Relaxed structures from a DFT study of HCHO adsorbed on Ru(0001) precovered with 5.9 Cl per nm²

They can include metastable forms and reference structures, such as a clean host or a free molecule. Learned potentials proposed many of the starting structures, and made any amorphous part.

A slab (CCl6H2ORu64), relaxed in rev-vdW-DF2 with the first 32 atoms held:
74
Lattice="10.8425 0 0 -5.4212 9.3898 0 0 0 22.5" pbc="T T F"
Ru 0 1.565 6
Ru 2.711 1.565 6
Ru 5.421 1.565 6
Ru 8.132 1.565 6
Ru -1.355 3.912 6
Ru 1.355 3.912 6
Ru 4.066 3.912 6
Ru 6.777 3.912 6
Ru -2.711 6.26 6
Ru 0 6.26 6
Ru 2.711 6.26 6
Ru 5.421 6.26 6
Ru -4.066 8.607 6
Ru -1.355 8.607 6
Ru 1.355 8.607 6
Ru 4.066 8.607 6
Ru 1.355 0.783 8.138
Ru 4.066 0.783 8.138
Ru 6.777 0.783 8.138
Ru 9.487 0.783 8.138
Ru 0 3.13 8.138
Ru 2.711 3.13 8.138
Ru 5.421 3.13 8.138
Ru 8.132 3.13 8.138
Ru -1.355 5.477 8.138
Ru 1.355 5.477 8.138
Ru 4.066 5.477 8.138
Ru 6.777 5.477 8.138
Ru -2.711 7.825 8.138
Ru 0 7.825 8.138
Ru 2.711 7.825 8.138
Ru 5.421 7.825 8.138
Ru 5.422 6.248 10.244
Ru 0.002 1.558 10.27
Ru 2.705 1.561 10.271
Ru 5.419 1.585 10.29
Ru 8.142 1.567 10.275
Ru -1.351 3.912 10.275
Ru 1.36 3.908 10.266
Ru 4.075 3.911 10.286
Ru 6.774 3.895 10.28
Ru -2.694 6.25 10.259
Ru -0.007 6.255 10.262
Ru 2.719 6.25 10.268
Ru -4.057 8.608 10.258
Ru -1.353 8.602 10.264
Ru 1.357 8.59 10.269
Ru 4.064 8.603 10.259
Ru 4.066 0.738 12.317
Ru 9.474 0.736 12.325
Ru 1.346 0.79 12.327
Ru 6.764 0.76 12.298
Ru 0.021 3.083 12.319
Ru 2.741 3.111 12.34
Ru 8.111 3.127 12.323
Ru -1.318 5.475 12.335
Ru 1.327 5.497 12.326
Ru 4.051 5.493 12.346
Ru 6.79 5.502 12.301
Ru -2.731 7.805 12.308
Ru -0.015 7.832 12.314
Ru 2.745 7.83 12.329
Ru 5.434 7.808 12.307
Ru 5.428 3.141 12.493
O 3.946 3.342 14.045
C 3.911 4.72 14.326
Cl -4.019 7.083 14.265
Cl -0.18 9.325 14.287
Cl 0.926 2.009 14.368
Cl 7.027 3.116 14.428
Cl -0.008 5.494 14.387
Cl 3.359 8.989 14.377
H 2.978 4.99 14.846
H 4.806 5.037 14.889

A slab (CCl6H2ORu64), relaxed in rev-vdW-DF2 with the first 32 atoms held:
74
Lattice="10.8425 0 0 -5.4212 9.3898 0 0 0 22.5" pbc="T T F"
Ru 0 1.565 6
Ru 2.711 1.565 6
Ru 5.421 1.565 6
Ru 8.132 1.565 6
Ru -1.355 3.912 6
Ru 1.355 3.912 6
Ru 4.066 3.912 6
Ru 6.777 3.912 6
Ru -2.711 6.26 6
Ru 0 6.26 6
Ru 2.711 6.26 6
Ru 5.421 6.26 6
Ru -4.066 8.607 6
Ru -1.355 8.607 6
Ru 1.355 8.607 6
Ru 4.066 8.607 6
Ru 1.355 0.783 8.138
Ru 4.066 0.783 8.138
Ru 6.777 0.783 8.138
Ru 9.487 0.783 8.138
Ru 0 3.13 8.138
Ru 2.711 3.13 8.138
Ru 5.421 3.13 8.138
Ru 8.132 3.13 8.138
Ru -1.355 5.477 8.138
Ru 1.355 5.477 8.138
Ru 4.066 5.477 8.138
Ru 6.777 5.477 8.138
Ru -2.711 7.825 8.138
Ru 0 7.825 8.138
Ru 2.711 7.825 8.138
Ru 5.421 7.825 8.138
Ru 0.004 1.559 10.27
Ru 2.715 1.56 10.292
Ru 5.414 1.563 10.27
Ru 8.145 1.557 10.268
Ru -1.353 3.913 10.262
Ru 1.366 3.899 10.268
Ru 4.067 3.912 10.267
Ru 6.784 3.91 10.264
Ru -2.706 6.253 10.26
Ru 0.004 6.267 10.268
Ru 2.723 6.268 10.286
Ru 5.417 6.253 10.269
Ru -4.056 8.614 10.271
Ru -1.346 8.606 10.273
Ru 1.365 8.595 10.286
Ru 4.06 8.607 10.282
Ru 4.068 0.744 12.341
Ru 1.329 0.8 12.343
Ru 6.799 0.802 12.3
Ru 9.527 0.792 12.338
Ru 2.741 3.143 12.336
Ru 5.443 3.129 12.316
Ru 8.123 3.123 12.311
Ru -0.006 3.153 12.313
Ru 4.057 5.433 12.334
Ru -1.341 5.468 12.316
Ru 1.334 5.476 12.3
Ru 6.785 5.49 12.312
Ru -2.726 7.802 12.312
Ru 5.432 7.799 12.303
Ru -0.024 7.854 12.338
Ru 2.713 7.818 12.382
Cl 6.872 2.431 14.287
Cl -0.077 4.742 14.274
Cl 6.789 6.943 14.274
Cl -0.031 0.813 14.409
Cl 3.477 4.253 14.389
Cl -0.654 8.968 14.41
O 2.716 7.657 14.481
H 7.937 0.151 15.258
C 2.626 8.455 15.419
H 2.655 8.056 16.448

A slab (CCl6H2ORu64), relaxed in rev-vdW-DF2 with the first 32 atoms held:
74
Lattice="10.8425 0 0 -5.4212 9.3898 0 0 0 22.5" pbc="T T F"
Ru 0 1.565 6
Ru 2.711 1.565 6
Ru 5.421 1.565 6
Ru 8.132 1.565 6
Ru -1.355 3.912 6
Ru 1.355 3.912 6
Ru 4.066 3.912 6
Ru 6.777 3.912 6
Ru -2.711 6.26 6
Ru 0 6.26 6
Ru 2.711 6.26 6
Ru 5.421 6.26 6
Ru -4.066 8.607 6
Ru -1.355 8.607 6
Ru 1.355 8.607 6
Ru 4.066 8.607 6
Ru 1.355 0.783 8.138
Ru 4.066 0.783 8.138
Ru 6.777 0.783 8.138
Ru 9.487 0.783 8.138
Ru 0 3.13 8.138
Ru 2.711 3.13 8.138
Ru 5.421 3.13 8.138
Ru 8.132 3.13 8.138
Ru -1.355 5.477 8.138
Ru 1.355 5.477 8.138
Ru 4.066 5.477 8.138
Ru 6.777 5.477 8.138
Ru -2.711 7.825 8.138
Ru 0 7.825 8.138
Ru 2.711 7.825 8.138
Ru 5.421 7.825 8.138
Ru -0.002 1.559 10.267
Ru 2.702 1.569 10.277
Ru 5.427 1.573 10.271
Ru 8.143 1.557 10.275
Ru -1.361 3.905 10.271
Ru 1.368 3.909 10.274
Ru 4.067 3.917 10.273
Ru 6.782 3.898 10.264
Ru 2.716 6.248 10.262
Ru -2.693 6.256 10.269
Ru -0.005 6.255 10.275
Ru 5.421 6.263 10.258
Ru -4.058 8.603 10.264
Ru -1.35 8.599 10.271
Ru 1.355 8.598 10.271
Ru 4.07 8.602 10.265
Ru 9.472 0.744 12.332
Ru 1.34 0.785 12.319
Ru 4.081 0.751 12.3
Ru 6.748 0.787 12.316
Ru 0.014 3.102 12.306
Ru 5.378 3.138 12.338
Ru 8.108 3.137 12.328
Ru 6.796 5.435 12.305
Ru -1.328 5.47 12.333
Ru 1.352 5.497 12.323
Ru 4.066 5.493 12.341
Ru -2.742 7.821 12.324
Ru -0.005 7.816 12.343
Ru 2.754 7.836 12.328
Ru 5.459 7.827 12.33
Ru 2.734 3.117 12.41
O 4.187 3.336 14.049
Cl 5.303 0.212 14.302
Cl 1.16 2.3 14.298
C 4.103 4.709 14.327
Cl 0.108 6.006 14.339
Cl 7.675 4.317 14.374
Cl -4.015 7.802 14.384
Cl 3.315 9.045 14.38
H 5.006 5.075 14.844
H 3.182 4.947 14.884

A slab (CCl6H2ORu64), relaxed in rev-vdW-DF2 with the first 32 atoms held:
74
Lattice="10.8425 0 0 -5.4212 9.3898 0 0 0 22.5" pbc="T T F"
Ru 0 1.565 6
Ru 2.711 1.565 6
Ru 5.421 1.565 6
Ru 8.132 1.565 6
Ru -1.355 3.912 6
Ru 1.355 3.912 6
Ru 4.066 3.912 6
Ru 6.777 3.912 6
Ru -2.711 6.26 6
Ru 0 6.26 6
Ru 2.711 6.26 6
Ru 5.421 6.26 6
Ru -4.066 8.607 6
Ru -1.355 8.607 6
Ru 1.355 8.607 6
Ru 4.066 8.607 6
Ru 1.355 0.783 8.138
Ru 4.066 0.783 8.138
Ru 6.777 0.783 8.138
Ru 9.487 0.783 8.138
Ru 0 3.13 8.138
Ru 2.711 3.13 8.138
Ru 5.421 3.13 8.138
Ru 8.132 3.13 8.138
Ru -1.355 5.477 8.138
Ru 1.355 5.477 8.138
Ru 4.066 5.477 8.138
Ru 6.777 5.477 8.138
Ru -2.711 7.825 8.138
Ru 0 7.825 8.138
Ru 2.711 7.825 8.138
Ru 5.421 7.825 8.138
Ru -0.004 1.573 10.273
Ru 2.717 1.562 10.275
Ru 5.417 1.565 10.263
Ru 8.133 1.572 10.259
Ru -1.354 3.904 10.265
Ru 1.357 3.899 10.264
Ru 4.071 3.91 10.263
Ru 6.794 3.915 10.289
Ru -2.712 6.255 10.282
Ru -0.002 6.263 10.269
Ru 2.726 6.263 10.269
Ru 5.427 6.258 10.28
Ru -4.062 8.595 10.269
Ru -1.355 8.604 10.268
Ru 1.357 8.602 10.261
Ru 4.068 8.6 10.275
Ru 1.329 0.787 12.313
Ru 4.049 0.758 12.328
Ru 6.775 0.804 12.299
Ru 9.494 0.767 12.31
Ru -0.011 3.138 12.344
Ru 2.718 3.143 12.318
Ru 5.421 3.108 12.318
Ru -1.363 5.476 12.339
Ru 1.377 5.453 12.294
Ru 4.051 5.464 12.323
Ru -2.675 7.847 12.333
Ru 0.032 7.83 12.325
Ru 2.672 7.835 12.327
Ru 5.398 7.841 12.334
Ru 8.118 3.163 12.442
Ru 6.752 5.519 12.35
C -1.554 4.148 14.138
H -1.263 5.352 14.137
Cl 10.68 0.04 14.279
Cl 6.649 2.257 14.274
O -0.503 3.354 14.306
Cl 2.735 4.591 14.268
Cl 1.374 7.794 14.382
Cl -2.139 9.128 14.375
Cl 6.395 5.887 14.621
H -2.305 4.138 14.948

A slab (CCl6H2ORu64), relaxed in rev-vdW-DF2 with the first 32 atoms held:
74
Lattice="10.8425 0 0 -5.4212 9.3898 0 0 0 22.5" pbc="T T F"
Ru 0 1.565 6
Ru 2.711 1.565 6
Ru 5.421 1.565 6
Ru 8.132 1.565 6
Ru -1.355 3.912 6
Ru 1.355 3.912 6
Ru 4.066 3.912 6
Ru 6.777 3.912 6
Ru -2.711 6.26 6
Ru 0 6.26 6
Ru 2.711 6.26 6
Ru 5.421 6.26 6
Ru -4.066 8.607 6
Ru -1.355 8.607 6
Ru 1.355 8.607 6
Ru 4.066 8.607 6
Ru 1.355 0.783 8.138
Ru 4.066 0.783 8.138
Ru 6.777 0.783 8.138
Ru 9.487 0.783 8.138
Ru 0 3.13 8.138
Ru 2.711 3.13 8.138
Ru 5.421 3.13 8.138
Ru 8.132 3.13 8.138
Ru -1.355 5.477 8.138
Ru 1.355 5.477 8.138
Ru 4.066 5.477 8.138
Ru 6.777 5.477 8.138
Ru -2.711 7.825 8.138
Ru 0 7.825 8.138
Ru 2.711 7.825 8.138
Ru 5.421 7.825 8.138
Ru 6.772 3.903 10.237
Ru 0.001 1.558 10.266
Ru 2.718 1.559 10.26
Ru 5.42 1.583 10.301
Ru 8.134 1.571 10.274
Ru -1.359 3.9 10.265
Ru 1.355 3.921 10.264
Ru 4.095 3.888 10.312
Ru -2.705 6.263 10.258
Ru 0.005 6.259 10.252
Ru 2.717 6.25 10.272
Ru 5.416 6.254 10.264
Ru -4.066 8.605 10.265
Ru -1.349 8.615 10.279
Ru 1.359 8.608 10.279
Ru 4.068 8.603 10.27
Ru 1.344 0.794 12.315
Ru 4.071 0.772 12.346
Ru 6.825 0.769 12.326
Ru 9.452 0.785 12.331
Ru 0.003 3.112 12.305
Ru 2.667 3.131 12.305
Ru 8.121 3.143 12.32
Ru -1.334 5.488 12.3
Ru 1.326 5.494 12.321
Ru 4.053 5.491 12.331
Ru 6.771 5.458 12.283
Ru -2.743 7.822 12.314
Ru -0.008 7.792 12.316
Ru 2.734 7.776 12.327
Ru 5.457 7.828 12.319
Ru 5.406 3.095 12.547
O 4.149 0.874 14.303
Cl 1.285 2.457 14.272
Cl 6.967 4.123 14.277
Cl -0.14 6.293 14.283
Cl 8.152 0.586 14.379
Cl 3.411 6.473 14.412
Cl -4.016 8.018 14.36
C 4.755 2.079 14.459
H 4.104 2.853 14.907
H 5.723 1.986 14.979
